Calculated properties

Task: estimate the hybrid DFT (HSE06) result for Y6AlGaN2 (Fm-3m) (+2.25% shear strain between [110] and [001]).
Answer: lowest optical phonon at the zone centre (negative if imaginary) 49.87 cm⁻¹

Q: What does PET-OMat-S (machine-learned potential) give for tetragonal HfScIn intermetallic (P4/nmm)?
A: The lowest optical phonon at the zone centre (negative if imaginary) is 70.78 cm⁻¹.

Q: What does DFT (r2SCAN) give for rock-salt ZrN (Fm-3m) (+4.5% shear strain between [001] and [110])?
A: The lowest optical phonon at the zone centre (negative if imaginary) is 479.9 cm⁻¹.

Task: estimate the hybrid DFT (HSE06) result for rhombohedral cadmium mercury zinc sulfide Cd2HgZnS4 (R3m) (+3% uniaxial deformation along [1-100]).
Answer: lowest optical phonon at the zone centre (negative if imaginary) 28.49 cm⁻¹

Q: What does DFT-PBEsol give for cubic Ni3Sn intermetallic (Pm-3m) (lattice fixed to that of Ni3Ga)?
A: The lowest optical phonon at the zone centre (negative if imaginary) is 189.3 cm⁻¹.

Q: What does DFT-PBEsol give for orthorhombic WNi2 intermetallic (Immm)?
A: The lowest optical phonon at the zone centre (negative if imaginary) is 144.0 cm⁻¹, the electron-phonon coupling constant λ is 0.336 and the electrons' mean free path at 300 K is 6.473 nm.

Q: What does DFT-PBEsol give for BeZn2Te3 (P3m1)?
A: The lowest optical phonon at the zone centre (negative if imaginary) is 39.43 cm⁻¹, the mean lattice thermal conductivity at 300 K is 17.64 W/(m K), the lattice thermal conductivity across the c axis at 300 K is 18.50 W/(m K), the lattice thermal conductivity along the c axis at 300 K is 15.93 W/(m K) and the mean lattice thermal conductivity at 300 K with a single isotope of each element is 18.49 W/(m K).

Task: estimate the DFT (r2SCAN) result for Co4CuAgAl2 (Cmmm) (+1.5% biaxial strain in the (001) plane).
Answer: lowest optical phonon at the zone centre (negative if imaginary) 92.05 cm⁻¹

Q: What does GFN1-xTB (tight binding) give for orthorhombic SnGe3Si6 (Imm2) ((100) in-plane biaxial strain of -3%)?
A: The lowest optical phonon at the zone centre (negative if imaginary) is 33.86 cm⁻¹.

Q: What does DFT-PBEsol give for tetragonal silver indium bismuth sulfide AgIn2BiS2 (I-4m2)?
A: The lowest optical phonon at the zone centre (negative if imaginary) is 12.93 cm⁻¹.

Q: What does DFT-PBEsol give for tetragonal InAl4Sb3As2 (I-4m2)?
A: The lowest optical phonon at the zone centre (negative if imaginary) is 47.48 cm⁻¹.

Q: What does r²SCAN+rVV10 give for TiMn2S6 (P-3m1) (remark: doubtful)?
A: The lowest optical phonon at the zone centre (negative if imaginary) is 28.79 cm⁻¹.